Task: estimate the r2SCAN+rVV10//rev-vdW-DF2 result for solid Ru(tfac)2(CO)2 (molecular crystal, space group P-1, 2 formula units per primitive cell, an ordered model of a disordered crystal) (remark: the same calculation in rev-vdW-DF2 missed its lab check on differences between like compounds).
Answer: energy of sublimation in the static-lattice approximation 121.1 kJ/mol and ΔH_sub(298 K) 116.0 kJ/mol

Task: estimate the r2SCAN-D4//rev-vdW-DF2 result for solid Sn(dmae)2 (molecular crystal, space group Aea2, 2 formula units per primitive cell) (remark: the same calculation in rev-vdW-DF2 missed its lab check on differences between like compounds).
Answer: energy of sublimation in the static-lattice approximation 90.7 kJ/mol, ΔH_sub(298 K) 86.1 kJ/mol and D4 dispersion correction to the static sublimation energy 53.7 kJ/mol

Q: What does r2SCAN-D4//rev-vdW-DF2 give for the sublimation Mo2Cl10(s) → Mo2Cl10(g) (molecular crystal, space group P-1, 1 formula unit per primitive cell) (remark: the same calculation in rev-vdW-DF2 missed its lab check on differences between like compounds; the crystal has an imaginary mode; the crystal's electronic state is unsure)?
A: The energy of sublimation in the static-lattice approximation is 111.6 kJ/mol, the ΔH_sub(298 K) is 106.9 kJ/mol and the D4 dispersion correction to the static sublimation energy is 74.0 kJ/mol.

Q: What does r2SCAN+rVV10//rev-vdW-DF2 give for solid Pb(Me)4 (molecular crystal, space group Pa-3, 8 formula units per primitive cell) (remark: the same calculation in rev-vdW-DF2 missed its lab check on differences between like compounds; the crystal has an imaginary mode)?
A: The energy of sublimation in the static-lattice approximation is 57.7 kJ/mol and the ΔH_sub(298 K) is 50.2 kJ/mol.

Q: What does r2SCAN+rVV10//rev-vdW-DF2 give for solid Al(thf)Br3 (molecular crystal, space group P21, an ordered model of a disordered crystal) (remark: the same calculation in rev-vdW-DF2 missed its lab check on differences between like compounds)?
A: The energy of sublimation in the static-lattice approximation is 105.8 kJ/mol and the ΔH_sub(298 K) is 101.8 kJ/mol.

Task: estimate the rev-vdW-DF2 result for the sublimation Ga2(NEt2)2(tBu)2Cl2(s) → Ga2(NEt2)2(tBu)2Cl2(g) (molecular crystal, space group P-1, 1 formula unit per primitive cell) (remark: this method missed its lab check on differences between like compounds; this functional's sublimation energies depend on the pseudopotentials).
Answer: energy of sublimation in the static-lattice approximation 138.6 kJ/mol, ΔH_sub(298 K) 135.7 kJ/mol, rigid-molecule static sublimation energy (in-crystal molecular geometry) 140.1 kJ/mol and energy change upon gas-phase geometry optimization of a molecule extracted from the crystal -1.5 kJ/mol

Q: What does r2SCAN+rVV10//rev-vdW-DF2 give for solid Al(C2H6Se)Cl3 (C2H6Se has SMILES C[Se]C) (molecular crystal, space group Pbcm, 4 formula units per primitive cell) (remark: the same calculation in rev-vdW-DF2 missed its lab check on differences between like compounds)?
A: The energy of sublimation in the static-lattice approximation is 96.5 kJ/mol and the ΔH_sub(298 K) is 90.9 kJ/mol.

Task: estimate the r2SCAN-D4//rev-vdW-DF2 result for the sublimation 1/6 Al6(C3H7N)6H6(s) → AlC3H8N(g) (C3H7N has SMILES CC(C)[N-2]) (molecular crystal, space group P-1, 4 formula units per primitive cell) (remark: the same calculation in rev-vdW-DF2 missed its lab check on differences between like compounds).
Answer: energy of sublimation in the static-lattice approximation 545.5 kJ/mol and Δ_subH at 298 K (approximated by static Δ_subE − 2RT) 540.6 kJ/mol

Q: What does r2SCAN-D4//rev-vdW-DF2 give for solid Ti(C15H27Si)2 (C15H27Si has SMILES Cc1c(C)c([Si](C)(C)C(C)(C)C)[c-](C)c1C) (molecular crystal, space group P21/c, 2 formula units per primitive cell, an ordered model of a disordered crystal) (remark: the same calculation in rev-vdW-DF2 missed its lab check on differences between like compounds)?
A: The energy of sublimation in the static-lattice approximation is 139.7 kJ/mol, the Δ_subH at 298 K (approximated by static Δ_subE − 2RT) is 134.8 kJ/mol and the D4 dispersion correction to the static sublimation energy is 101.8 kJ/mol.

Task: estimate the r2SCAN-D4//rev-vdW-DF2 result for the sublimation 1/2 Al2(C2H7N2)2(Me)4(s) → AlC4H13N2(g) (C2H7N2 has SMILES CN(C)[NH-]) (molecular crystal, space group P-1, 1 formula unit per primitive cell, hypothetical packing copied from the Ga analogue) (remark: the same calculation in rev-vdW-DF2 missed its lab check on differences between like compounds).
Answer: energy of sublimation in the static-lattice approximation 158.0 kJ/mol and ΔH_sub(298 K) 150.5 kJ/mol

Task: estimate the r2SCAN-D4//rev-vdW-DF2 result for solid Ga(hfac)(Me)2 (molecular crystal, space group I41/a, 8 formula units per primitive cell, hypothetical packing copied from the In analogue, an ordered model of a disordered crystal) (remark: the same calculation in rev-vdW-DF2 missed its lab check on differences between like compounds).
Answer: energy of sublimation in the static-lattice approximation 70.2 kJ/mol, Δ_subH at 298 K (approximated by static Δ_subE − 2RT) 65.3 kJ/mol and D4 dispersion correction to the static sublimation energy 43.8 kJ/mol

Q: What does PBE0-D4//rev-vdW-DF2 give for solid Zn4(C4H10NO)3(OMe)(Me)4 (C4H10NO has SMILES CCN([O-])CC) (molecular crystal, space group R3, 1 formula unit per primitive cell) (remark: the same calculation in rev-vdW-DF2 missed its lab check on differences between like compounds)?
A: The energy of sublimation in the static-lattice approximation is 120.8 kJ/mol, the ΔH_sub(298 K) is 117.5 kJ/mol and the D4 dispersion correction to the static sublimation energy is 140.4 kJ/mol.

Q: What does r2SCAN+rVV10//rev-vdW-DF2 give for solid Rh(C15H27Si)(C6H10) (C15H27Si has SMILES Cc1c(C)c([Si](C)(C)C(C)(C)C)[c-](C)c1C, C6H10 has SMILES C=C(C)C(=C)C) (molecular crystal, space group P-1, 2 formula units per primitive cell) (remark: the same calculation in rev-vdW-DF2 missed its lab check on differences between like compounds)?
A: The energy of sublimation in the static-lattice approximation is 131.5 kJ/mol and the Δ_subH at 298 K (approximated by static Δ_subE − 2RT) is 126.6 kJ/mol.

Q: What does r2SCAN+rVV10//rev-vdW-DF2 give for solid Ga(C14H28NSi3)(Et)2 (C14H28NSi3 has SMILES C[Si](C)(C)[C-]([Si](C)(C)C)[Si](C)(C)c1ccccn1) (molecular crystal, space group P-1, 2 formula units per primitive cell, hypothetical packing copied from the Al analogue) (remark: the same calculation in rev-vdW-DF2 missed its lab check on differences between like compounds)?
A: The energy of sublimation in the static-lattice approximation is 136.6 kJ/mol and the Δ_subH at 298 K (approximated by static Δ_subE − 2RT) is 131.7 kJ/mol.

Task: estimate the PBE0-D4//rev-vdW-DF2 result for solid Ti(C12H20N)(C7H7) (C12H20N has SMILES CC(C)(C)c1ccc(C(C)(C)C)[n-]1, C7H7 has SMILES C1=CC=C[CH-]C=C1) (molecular crystal, space group P21/c, 4 formula units per primitive cell, hypothetical packing copied from the Zr analogue) (remark: the same calculation in rev-vdW-DF2 missed its lab check on differences between like compounds).
Answer: energy of sublimation in the static-lattice approximation 99.0 kJ/mol, Δ_subH at 298 K (approximated by static Δ_subE − 2RT) 94.1 kJ/mol and D4 dispersion correction to the static sublimation energy 110.4 kJ/mol

Q: What does PBE0-D4//rev-vdW-DF2 give for solid Zr(C15H39N4Si3)(NHtBu) (C15H39N4Si3 has SMILES C[Si](C)(C)[N-]CCN(CC[N-][Si](C)(C)C)CC[N-][Si](C)(C)C) (molecular crystal, space group Cc, 2 formula units per primitive cell, an ordered model of a disordered crystal) (remark: the same calculation in rev-vdW-DF2 missed its lab check on differences between like compounds)?
A: The energy of sublimation in the static-lattice approximation is 115.8 kJ/mol, the Δ_subH at 298 K (approximated by static Δ_subE − 2RT) is 110.9 kJ/mol and the D4 dispersion correction to the static sublimation energy is 141.9 kJ/mol.

Q: What does r2SCAN-D4//rev-vdW-DF2 give for the sublimation Ga2(C7H17N2)2H4(s) → Ga2(C7H17N2)2H4(g) (C7H17N2 has SMILES CN(C)CC(C)(C)C[NH-]) (molecular crystal, space group P21/c, 2 formula units per primitive cell) (remark: the same calculation in rev-vdW-DF2 missed its lab check on differences between like compounds)?
A: The energy of sublimation in the static-lattice approximation is 123.8 kJ/mol, the Δ_subH at 298 K (approximated by static Δ_subE − 2RT) is 118.9 kJ/mol and the D4 dispersion correction to the static sublimation energy is 84.5 kJ/mol.

Task: estimate the r2SCAN-D4//rev-vdW-DF2 result for solid Ir(C7H9O2)3 (C7H9O2 has SMILES CC(=O)C1=C([O-])CCC1) (molecular crystal, space group P21/c, 4 formula units per primitive cell, hypothetical packing copied from the Al analogue) (remark: the same calculation in rev-vdW-DF2 missed its lab check on differences between like compounds).
Answer: energy of sublimation in the static-lattice approximation 172.3 kJ/mol, Δ_subH at 298 K (approximated by static Δ_subE − 2RT) 167.3 kJ/mol and D4 dispersion correction to the static sublimation energy 107.5 kJ/mol

Task: estimate the PBE0-D4//rev-vdW-DF2 result for solid Si3O3Cl6 (SMILES Cl[Si]1(Cl)O[Si](Cl)(Cl)O[Si](Cl)(Cl)O1) (molecular crystal, space group P-1, 2 formula units per primitive cell) (remark: the same calculation in rev-vdW-DF2 missed its lab check on differences between like compounds).
Answer: energy of sublimation in the static-lattice approximation 92.3 kJ/mol, ΔH_sub(298 K) 87.7 kJ/mol and D4 dispersion correction to the static sublimation energy 107.9 kJ/mol

Task: estimate the PBE0-D4//rev-vdW-DF2 result for the sublimation 2 Zn(C4H7O2)2(s) → Zn2C16H28O8(g) (C4H7O2 has SMILES CC(C)C(=O)[O-]) (chain structure, space group P21, 4 formula units per primitive cell) (remark: the same calculation in rev-vdW-DF2 missed its lab check on differences between like compounds; the volume may be wrong, to judge by measurements).
Answer: energy of sublimation in the static-lattice approximation 231.5 kJ/mol and Δ_subH at 298 K (approximated by static Δ_subE − 2RT) 226.5 kJ/mol

Q: What does r2SCAN+rVV10//rev-vdW-DF2 give for solid Rh(C12H21Si)(C2H4)2 (C12H21Si has SMILES Cc1c(C)c([Si](C)(C)C)[c-](C)c1C) (molecular crystal, space group P-1, 2 formula units per primitive cell) (remark: the same calculation in rev-vdW-DF2 missed its lab check on differences between like compounds)?
A: The energy of sublimation in the static-lattice approximation is 117.5 kJ/mol and the Δ_subH at 298 K (approximated by static Δ_subE − 2RT) is 112.6 kJ/mol.

Q: What does rev-vdW-DF2 give for solid Al(C8H20N3)Cl2 (C8H20N3 has SMILES CN(C)CC[N-]CCN(C)C) (molecular crystal, space group P21/c, 4 formula units per primitive cell, hypothetical packing copied from the Ga analogue, an ordered model of a disordered crystal) (remark: this method missed its lab check on differences between like compounds; this functional's sublimation energies depend on the pseudopotentials)?
A: The energy of sublimation in the static-lattice approximation is 104.8 kJ/mol, the Δ_subH at 298 K (approximated by static Δ_subE − 2RT) is 99.9 kJ/mol, the rigid-molecule static sublimation energy (in-crystal molecular geometry) is 108.7 kJ/mol and the energy change upon gas-phase geometry optimization of a molecule extracted from the crystal is -3.8 kJ/mol.

Task: estimate the PBE0-D4//rev-vdW-DF2 result for solid Ag(C9H27Si4)(C11H20N2) (C9H27Si4 has SMILES C[Si](C)(C)[Si-]([Si](C)(C)C)[Si](C)(C)C, C11H20N2 has SMILES CC(C)(C)n1[c-][n+](C(C)(C)C)cc1) (molecular crystal, space group P21/c, 4 formula units per primitive cell) (remark: the same calculation in rev-vdW-DF2 missed its lab check on differences between like compounds).
Answer: energy of sublimation in the static-lattice approximation 140.5 kJ/mol, Δ_subH at 298 K (approximated by static Δ_subE − 2RT) 135.5 kJ/mol and D4 dispersion correction to the static sublimation energy 152.3 kJ/mol

Task: estimate the r2SCAN-D4//rev-vdW-DF2 result for solid Mo(C9H14Si)2 (C9H14Si has SMILES C[Si](C)(C)c1ccccc1) (molecular crystal, space group P212121, 4 formula units per primitive cell, hypothetical packing copied from the Cr analogue) (remark: the same calculation in rev-vdW-DF2 missed its lab check on differences between like compounds).
Answer: energy of sublimation in the static-lattice approximation 114.1 kJ/mol, Δ_subH at 298 K (approximated by static Δ_subE − 2RT) 109.1 kJ/mol and D4 dispersion correction to the static sublimation energy 80.9 kJ/mol

Q: What does r2SCAN-D4//rev-vdW-DF2 give for solid GeI4 (molecular crystal, space group Pa-3, 8 formula units per primitive cell, hypothetical packing copied from the Si analogue) (remark: the same calculation in rev-vdW-DF2 missed its lab check on differences between like compounds)?
A: The energy of sublimation in the static-lattice approximation is 67.7 kJ/mol, the ΔH_sub(298 K) is 62.8 kJ/mol and the D4 dispersion correction to the static sublimation energy is 44.3 kJ/mol.

Task: estimate the PBE0-D4//rev-vdW-DF2 result for the sublimation 1/2 Zr2(NMe2)8(s) → ZrC8H24N4(g) (molecular crystal, space group C2/c, 2 formula units per primitive cell, hypothetical packing copied from the Hf analogue) (remark: the same calculation in rev-vdW-DF2 missed its lab check on differences between like compounds).
Answer: energy of sublimation in the static-lattice approximation 79.9 kJ/mol and ΔH_sub(298 K) 73.8 kJ/mol

Task: estimate the rev-vdW-DF2 result for the sublimation Ga2(dmae)2Cl4(s) → Ga2(dmae)2Cl4(g) (molecular crystal, space group P21/c, 2 formula units per primitive cell) (remark: this method missed its lab check on differences between like compounds; this functional's sublimation energies depend on the pseudopotentials).
Answer: energy of sublimation in the static-lattice approximation 148.3 kJ/mol, ΔH_sub(298 K) 143.1 kJ/mol, rigid-molecule static sublimation energy (in-crystal molecular geometry) 170.4 kJ/mol and energy change upon gas-phase geometry optimization of a molecule extracted from the crystal -22.1 kJ/mol

Task: estimate the PBE0-D4//rev-vdW-DF2 result for the GeH4 crystal (molecular crystal, space group P212121, 4 formula units per primitive cell) (remark: the same calculation in rev-vdW-DF2 missed its lab check on differences between like compounds).
Answer: energy of sublimation in the static-lattice approximation 22.1 kJ/mol, ΔH_sub(298 K) 17.4 kJ/mol and D4 dispersion correction to the static sublimation energy 22.5 kJ/mol

Q: What does rev-vdW-DF2 give for solid Sn(StBu)4 (molecular crystal, space group P-421c, 2 formula units per primitive cell) (remark: this method missed its lab check on differences between like compounds; this functional's sublimation energies depend on the pseudopotentials)?
A: The energy of sublimation in the static-lattice approximation is 143.0 kJ/mol, the ΔH_sub(298 K) is 139.5 kJ/mol, the rigid-molecule static sublimation energy (in-crystal molecular geometry) is 147.5 kJ/mol and the energy change upon gas-phase geometry optimization of a molecule extracted from the crystal is -4.5 kJ/mol.

Q: What does r2SCAN-D4//rev-vdW-DF2 give for the sublimation 1/2 Ga2(hmds)2(C7H17N2)2H2(s) → GaC13H36N3Si2(g) (C7H17N2 has SMILES CN(C)CC(C)(C)C[NH-]) (molecular crystal, space group P21/c, 2 formula units per primitive cell) (remark: the same calculation in rev-vdW-DF2 missed its lab check on differences between like compounds)?
A: The energy of sublimation in the static-lattice approximation is 148.2 kJ/mol and the Δ_subH at 298 K (approximated by static Δ_subE − 2RT) is 143.3 kJ/mol.

Task: estimate the PBE0-D4//rev-vdW-DF2 result for the sublimation In2(C2H7N2)2(Me)4(s) → In2(C2H7N2)2(Me)4(g) (C2H7N2 has SMILES CN(C)[NH-]) (molecular crystal, space group P-1, 1 formula unit per primitive cell, hypothetical packing copied from the Ga analogue) (remark: the same calculation in rev-vdW-DF2 missed its lab check on differences between like compounds; the real compound may be bridged, and far less volatile).
Answer: energy of sublimation in the static-lattice approximation 93.8 kJ/mol, ΔH_sub(298 K) 87.9 kJ/mol and D4 dispersion correction to the static sublimation energy 99.9 kJ/mol

Q: What does PBE0-D4//rev-vdW-DF2 give for solid Sn(tBu)Cl3 (molecular crystal, space group P21/m, 2 formula units per primitive cell) (remark: the same calculation in rev-vdW-DF2 missed its lab check on differences between like compounds)?
A: The energy of sublimation in the static-lattice approximation is 78.7 kJ/mol, the ΔH_sub(298 K) is 74.3 kJ/mol and the D4 dispersion correction to the static sublimation energy is 78.9 kJ/mol.